Relaxed structures from a DFT study of CH3N(CH)CHCH adsorbed on Co/Si-terminated CoSi2(110)

They can include metastable forms and reference structures, such as a clean host or a free molecule. Learned potentials proposed many of the starting structures, and made any amorphous part.

A slab (C4Co30H6NSi60), relaxed in rev-vdW-DF2 with the first 54 atoms held:
101
Lattice="11.3475 0 0 -3.7825 10.6985 0 0 0 25" pbc="T T F"
Co 0 0 6
Si 6.935 0.446 6
Si 9.456 1.337 6
Co 5.043 1.783 6
Si 0.63 2.229 6
Si 3.152 3.12 6
Co -1.261 3.566 6
Si 5.674 4.012 6
Si 8.195 4.904 6
Co 3.783 5.349 6
Si -0.63 5.795 6
Si 1.891 6.687 6
Co -2.522 7.132 6
Si 4.413 7.578 6
Si 6.935 8.47 6
Co 2.522 8.915 6
Si -1.891 9.361 6
Si 0.63 10.253 6
Si 1.261 0.446 7.891
Co 8.195 0.892 7.891
Si 3.783 1.337 7.891
Si 6.304 2.229 7.891
Co 1.891 2.675 7.891
Si 8.826 3.12 7.891
Si 0 4.012 7.891
Co 6.935 4.458 7.891
Si 2.522 4.904 7.891
Si 5.043 5.795 7.891
Co 0.63 6.241 7.891
Si 7.565 6.687 7.891
Si -1.261 7.578 7.891
Co 5.674 8.024 7.891
Si 1.261 8.47 7.891
Si 3.782 9.361 7.891
Co -0.63 9.807 7.891
Si 6.304 10.253 7.891
Co 0 0 9.783
Si 6.935 0.446 9.783
Si 9.456 1.337 9.783
Co 5.043 1.783 9.783
Si 0.63 2.229 9.783
Si 3.152 3.12 9.783
Co -1.261 3.566 9.783
Si 5.674 4.012 9.783
Si 8.195 4.904 9.783
Co 3.783 5.349 9.783
Si -0.63 5.795 9.783
Si 1.891 6.687 9.783
Co -2.522 7.132 9.783
Si 4.413 7.578 9.783
Si 6.935 8.47 9.783
Co 2.522 8.915 9.783
Si -1.891 9.361 9.783
Si 0.63 10.253 9.783
Si 1.263 0.485 11.637
Co 8.177 0.912 11.641
Co 1.895 2.691 11.63
Co 6.931 4.462 11.614
Co 0.632 6.25 11.613
Si 6.275 10.279 11.643
Si 3.781 1.343 11.677
Si 6.279 2.242 11.704
Si 8.84 3.131 11.687
Si -0.013 4.009 11.686
Si 2.525 4.917 11.701
Si 5.037 5.767 11.696
Si 7.614 6.664 11.721
Si -1.287 7.538 11.734
Co 5.718 8.016 11.744
Si 1.274 8.457 11.691
Si 3.787 9.371 11.675
Co -0.661 9.779 11.722
Si 4.302 7.525 13.439
Si 6.944 0.449 13.526
Si 9.498 1.345 13.512
Si 0.615 2.222 13.532
Si 3.107 3.086 13.53
Si 8.136 4.799 13.538
Si -0.52 5.757 13.533
Si 0.712 10.304 13.451
Co -3.775 10.693 13.471
Co 5.03 1.809 13.573
Co -1.265 3.586 13.576
Si 5.724 4.039 13.568
Co 3.77 5.315 13.57
Si 1.842 6.653 13.586
Si 7.009 8.496 13.553
Co 2.53 8.917 13.554
Si -1.923 9.387 13.572
Co -2.462 6.961 13.746
C 7.33 7.285 15.022
C -1.51 8.208 15.005
H 6.476 6.614 15.181
H -0.445 8.109 15.255
C 7.817 7.925 16.192
N -2.296 8.393 16.199
H -1.697 10.28 16.894
H 7.219 8.081 17.096
C -1.763 9.242 17.258
H -0.754 8.897 17.523
H -2.415 9.199 18.139

A slab (C4Co30H6NSi60), relaxed in rev-vdW-DF2 with the first 54 atoms held:
101
Lattice="11.3475 0 0 -3.7825 10.6985 0 0 0 25" pbc="T T F"
Co 0 0 6
Si 6.935 0.446 6
Si 9.456 1.337 6
Co 5.043 1.783 6
Si 0.63 2.229 6
Si 3.152 3.12 6
Co -1.261 3.566 6
Si 5.674 4.012 6
Si 8.195 4.904 6
Co 3.783 5.349 6
Si -0.63 5.795 6
Si 1.891 6.687 6
Co -2.522 7.132 6
Si 4.413 7.578 6
Si 6.935 8.47 6
Co 2.522 8.915 6
Si -1.891 9.361 6
Si 0.63 10.253 6
Si 1.261 0.446 7.891
Co 8.195 0.892 7.891
Si 3.783 1.337 7.891
Si 6.304 2.229 7.891
Co 1.891 2.675 7.891
Si 8.826 3.12 7.891
Si 0 4.012 7.891
Co 6.935 4.458 7.891
Si 2.522 4.904 7.891
Si 5.043 5.795 7.891
Co 0.63 6.241 7.891
Si 7.565 6.687 7.891
Si -1.261 7.578 7.891
Co 5.674 8.024 7.891
Si 1.261 8.47 7.891
Si 3.782 9.361 7.891
Co -0.63 9.807 7.891
Si 6.304 10.253 7.891
Co 0 0 9.783
Si 6.935 0.446 9.783
Si 9.456 1.337 9.783
Co 5.043 1.783 9.783
Si 0.63 2.229 9.783
Si 3.152 3.12 9.783
Co -1.261 3.566 9.783
Si 5.674 4.012 9.783
Si 8.195 4.904 9.783
Co 3.783 5.349 9.783
Si -0.63 5.795 9.783
Si 1.891 6.687 9.783
Co -2.522 7.132 9.783
Si 4.413 7.578 9.783
Si 6.935 8.47 9.783
Co 2.522 8.915 9.783
Si -1.891 9.361 9.783
Si 0.63 10.253 9.783
Co 8.197 0.903 11.634
Co 1.889 2.658 11.639
Co 6.944 4.46 11.614
Co -0.639 9.802 11.613
Si 1.251 0.435 11.701
Si 3.795 1.339 11.688
Si 6.293 2.223 11.687
Si 8.835 3.126 11.7
Si -0.006 3.995 11.683
Si 2.555 4.866 11.675
Si 5.045 5.787 11.698
Co 0.656 6.241 11.727
Si 7.574 6.678 11.69
Si -1.271 7.585 11.691
Co 5.651 8.024 11.714
Si 1.264 8.48 11.702
Si 3.744 9.396 11.682
Si 6.31 10.27 11.683
Si 6.954 0.438 13.53
Si 9.429 1.302 13.537
Si 0.651 2.259 13.529
Si 3.152 3.135 13.521
Si 5.745 3.969 13.524
Si -0.715 5.742 13.456
Si 1.963 6.613 13.531
Si 4.364 7.68 13.536
Si 7.01 8.518 13.46
Si 0.557 10.291 13.52
Co 0.008 0.021 13.574
Co 5.047 1.778 13.565
Co 10.076 3.542 13.573
Si 8.15 4.884 13.566
Co 3.856 5.31 13.603
Co 8.823 7.131 13.568
Co 2.456 8.958 13.613
Si -1.848 9.379 13.566
C 4.567 6.601 15.058
C 1.727 7.628 15.1
H 5.584 6.328 15.359
H 0.711 7.914 15.391
N 3.799 6.896 16.215
C 2.557 7.394 16.215
H 2.163 7.599 17.214
C 4.492 6.697 17.49
H 4.851 5.66 17.552
H 5.354 7.377 17.55
H 3.811 6.898 18.324

A slab (C4Co30H6NSi60), relaxed in rev-vdW-DF2 with the first 54 atoms held:
101
Lattice="11.3475 0 0 -3.7825 10.6985 0 0 0 25" pbc="T T F"
Co 0 0 6
Si 6.935 0.446 6
Si 9.456 1.337 6
Co 5.043 1.783 6
Si 0.63 2.229 6
Si 3.152 3.12 6
Co -1.261 3.566 6
Si 5.674 4.012 6
Si 8.195 4.904 6
Co 3.783 5.349 6
Si -0.63 5.795 6
Si 1.891 6.687 6
Co -2.522 7.132 6
Si 4.413 7.578 6
Si 6.935 8.47 6
Co 2.522 8.915 6
Si -1.891 9.361 6
Si 0.63 10.253 6
Si 1.261 0.446 7.891
Co 8.195 0.892 7.891
Si 3.783 1.337 7.891
Si 6.304 2.229 7.891
Co 1.891 2.675 7.891
Si 8.826 3.12 7.891
Si 0 4.012 7.891
Co 6.935 4.458 7.891
Si 2.522 4.904 7.891
Si 5.043 5.795 7.891
Co 0.63 6.241 7.891
Si 7.565 6.687 7.891
Si -1.261 7.578 7.891
Co 5.674 8.024 7.891
Si 1.261 8.47 7.891
Si 3.782 9.361 7.891
Co -0.63 9.807 7.891
Si 6.304 10.253 7.891
Co 0 0 9.783
Si 6.935 0.446 9.783
Si 9.456 1.337 9.783
Co 5.043 1.783 9.783
Si 0.63 2.229 9.783
Si 3.152 3.12 9.783
Co -1.261 3.566 9.783
Si 5.674 4.012 9.783
Si 8.195 4.904 9.783
Co 3.783 5.349 9.783
Si -0.63 5.795 9.783
Si 1.891 6.687 9.783
Co -2.522 7.132 9.783
Si 4.413 7.578 9.783
Si 6.935 8.47 9.783
Co 2.522 8.915 9.783
Si -1.891 9.361 9.783
Si 0.63 10.253 9.783
Si 3.754 1.363 11.641
Si 6.306 2.27 11.639
Co 1.875 2.694 11.638
Co 6.939 4.476 11.632
Co 0.63 6.25 11.611
Co 5.679 8.033 11.616
Si 1.269 0.455 11.672
Co 8.164 0.865 11.742
Si 8.826 3.129 11.679
Si -0.02 4.029 11.7
Si 2.535 4.916 11.688
Si 5.031 5.79 11.687
Si 7.574 6.701 11.704
Si -1.265 7.551 11.694
Si 1.314 8.453 11.737
Si 3.763 9.319 11.72
Co -0.588 9.796 11.723
Si 6.32 10.24 11.693
Si 9.56 1.397 13.444
Si -1.981 9.311 13.445
Co 5.049 1.777 13.47
Si 0.652 2.238 13.533
Si 3.186 3.128 13.514
Si 5.654 4.001 13.53
Si 8.161 4.873 13.526
Si 1.829 6.585 13.542
Si 4.521 7.536 13.529
Co 0.021 0.002 13.553
Si 6.866 0.42 13.556
Co -1.265 3.6 13.57
Co 3.777 5.368 13.577
Si -0.57 5.831 13.573
Co 8.821 7.102 13.574
Si 6.897 8.437 13.581
Si 0.644 10.295 13.568
Co 2.587 8.748 13.748
C 1.061 9.122 15.004
C 3.594 9.973 15.025
H 4.679 9.991 15.184
H 0.298 8.373 15.257
N 1.555 9.763 16.198
C 2.812 10.169 16.193
H 3.695 0.176 16.881
H 3.18 10.666 17.097
C 0.605 10.101 17.251
H 0.025 9.206 17.513
H 1.138 10.473 18.134

A slab (C4Co30H6NSi60), relaxed in rev-vdW-DF2 with the first 54 atoms held:
101
Lattice="11.3475 0 0 -3.7825 10.6985 0 0 0 25" pbc="T T F"
Co 0 0 6
Si 6.935 0.446 6
Si 9.456 1.337 6
Co 5.043 1.783 6
Si 0.63 2.229 6
Si 3.152 3.12 6
Co -1.261 3.566 6
Si 5.674 4.012 6
Si 8.195 4.904 6
Co 3.783 5.349 6
Si -0.63 5.795 6
Si 1.891 6.687 6
Co -2.522 7.132 6
Si 4.413 7.578 6
Si 6.935 8.47 6
Co 2.522 8.915 6
Si -1.891 9.361 6
Si 0.63 10.253 6
Si 1.261 0.446 7.891
Co 8.195 0.892 7.891
Si 3.783 1.337 7.891
Si 6.304 2.229 7.891
Co 1.891 2.675 7.891
Si 8.826 3.12 7.891
Si 0 4.012 7.891
Co 6.935 4.458 7.891
Si 2.522 4.904 7.891
Si 5.043 5.795 7.891
Co 0.63 6.241 7.891
Si 7.565 6.687 7.891
Si -1.261 7.578 7.891
Co 5.674 8.024 7.891
Si 1.261 8.47 7.891
Si 3.782 9.361 7.891
Co -0.63 9.807 7.891
Si 6.304 10.253 7.891
Co 0 0 9.783
Si 6.935 0.446 9.783
Si 9.456 1.337 9.783
Co 5.043 1.783 9.783
Si 0.63 2.229 9.783
Si 3.152 3.12 9.783
Co -1.261 3.566 9.783
Si 5.674 4.012 9.783
Si 8.195 4.904 9.783
Co 3.783 5.349 9.783
Si -0.63 5.795 9.783
Si 1.891 6.687 9.783
Co -2.522 7.132 9.783
Si 4.413 7.578 9.783
Si 6.935 8.47 9.783
Co 2.522 8.915 9.783
Si -1.891 9.361 9.783
Si 0.63 10.253 9.783
Co 8.198 0.884 11.62
Co 6.912 4.461 11.619
Co 0.642 6.237 11.632
Co 5.692 8.048 11.63
Si 1.236 0.46 11.732
Si 3.787 1.344 11.703
Si 6.321 2.236 11.664
Co 1.891 2.677 11.665
Si 8.81 3.124 11.675
Si -0.008 4.016 11.711
Si 2.535 4.909 11.707
Si 5.05 5.819 11.668
Si 7.559 6.685 11.672
Si -1.253 7.549 11.668
Si 1.267 8.467 11.692
Si 3.784 9.356 11.69
Co -0.666 9.809 11.728
Si 6.325 10.274 11.713
Si 7.005 0.436 13.549
Si 9.44 1.338 13.54
Co 5.139 1.79 13.521
Si 3.233 3.135 13.509
Co 10.012 3.59 13.531
Si 8.13 4.901 13.541
Co 3.836 5.411 13.527
Si -0.635 5.803 13.529
Si 1.89 6.679 13.516
Co 8.811 7.102 13.51
Si 6.939 8.472 13.546
Si 0.741 10.286 13.459
Co -0.018 0.069 13.639
Si 0.575 2.27 13.56
Si 5.697 4.04 13.594
Si 4.486 7.62 13.553
Co 2.554 8.901 13.57
Si -1.888 9.295 13.601
C 1.843 2.713 14.918
C -2.465 10.341 15.082
H 1.699 3.7 15.383
H -2.93 9.619 15.774
N 2.172 0.467 15.907
C 2.354 1.775 15.864
H -0.219 9.687 16.46
H 3.014 2.155 16.651
C -0.902 10.4 16.945
H -1.635 9.839 17.541
H 3.45 0.377 17.593

A slab (C4Co30H6NSi60), relaxed in rev-vdW-DF2 with the first 54 atoms held:
101
Lattice="11.3475 0 0 -3.7825 10.6985 0 0 0 25" pbc="T T F"
Co 0 0 6
Si 6.935 0.446 6
Si 9.456 1.337 6
Co 5.043 1.783 6
Si 0.63 2.229 6
Si 3.152 3.12 6
Co -1.261 3.566 6
Si 5.674 4.012 6
Si 8.195 4.904 6
Co 3.783 5.349 6
Si -0.63 5.795 6
Si 1.891 6.687 6
Co -2.522 7.132 6
Si 4.413 7.578 6
Si 6.935 8.47 6
Co 2.522 8.915 6
Si -1.891 9.361 6
Si 0.63 10.253 6
Si 1.261 0.446 7.891
Co 8.195 0.892 7.891
Si 3.783 1.337 7.891
Si 6.304 2.229 7.891
Co 1.891 2.675 7.891
Si 8.826 3.12 7.891
Si 0 4.012 7.891
Co 6.935 4.458 7.891
Si 2.522 4.904 7.891
Si 5.043 5.795 7.891
Co 0.63 6.241 7.891
Si 7.565 6.687 7.891
Si -1.261 7.578 7.891
Co 5.674 8.024 7.891
Si 1.261 8.47 7.891
Si 3.782 9.361 7.891
Co -0.63 9.807 7.891
Si 6.304 10.253 7.891
Co 0 0 9.783
Si 6.935 0.446 9.783
Si 9.456 1.337 9.783
Co 5.043 1.783 9.783
Si 0.63 2.229 9.783
Si 3.152 3.12 9.783
Co -1.261 3.566 9.783
Si 5.674 4.012 9.783
Si 8.195 4.904 9.783
Co 3.783 5.349 9.783
Si -0.63 5.795 9.783
Si 1.891 6.687 9.783
Co -2.522 7.132 9.783
Si 4.413 7.578 9.783
Si 6.935 8.47 9.783
Co 2.522 8.915 9.783
Si -1.891 9.361 9.783
Si 0.63 10.253 9.783
Co 8.21 0.912 11.62
Co 6.938 4.446 11.612
Co 5.658 8.026 11.623
Co -0.62 9.803 11.635
Si 1.271 0.419 11.666
Si 3.787 1.337 11.695
Si 6.304 2.221 11.692
Co 1.859 2.681 11.746
Si 8.845 3.136 11.713
Si -0.029 4.031 11.732
Si 2.529 4.915 11.708
Si 5.068 5.802 11.656
Co 0.631 6.246 11.66
Si 7.555 6.683 11.678
Si -1.266 7.579 11.712
Si 1.275 8.473 11.712
Si 3.793 9.383 11.663
Si 6.298 10.252 11.669
Si 3.275 3.166 13.472
Si 8.167 4.895 13.541
Co 3.899 5.359 13.515
Si 1.996 6.7 13.507
Co 8.767 7.136 13.534
Si 6.894 8.464 13.533
Co 2.583 8.991 13.522
Si -1.909 9.358 13.525
Si 0.632 10.246 13.514
Co 7.55 10.676 13.506
Si 7.019 0.493 13.559
Si 9.439 1.323 13.552
Co 5.077 1.764 13.57
Si 0.578 2.184 13.574
Co 10.045 3.613 13.639
Si 5.754 4 13.554
Si -0.665 5.802 13.561
Si 4.437 7.611 13.589
C 0.664 6.25 14.884
C 0.031 3.188 15.12
H 0.401 7.203 15.374
H -0.322 2.358 15.756
N 1.082 5.325 15.907
C 0.818 4.026 15.956
H 2.962 6.141 16.388
H 1.234 3.558 16.856
C 2.006 5.904 16.886
H 1.575 6.835 17.282
H 2.185 5.196 17.702
